Calculated properties

[r2SCAN] TaMg2Li3O6 [C2/m]: computed Eg^dir (with SOC) = 4.98 eV